## diamond(100)-(2×1), with one F on each dimer atom, etch step (*C)2(*CF)CF + HF(g) → (*C)(*CF)CF2 + *CH (HF breaking the C-C back bond), 1.01 nm² cell
r²SCAN+rVV10 results
final-state length of the newly formed C–F bond: 1.33 Å
final-state length of the newly formed C–H bond: 1.05 Å